PBEsol predicts that hexagonal Ti6GeSi (space group P-6m2, No. 187) has a density of states N(E) averaged over approximately EF ± 0.2 eV of 0.854 states/eV per atom.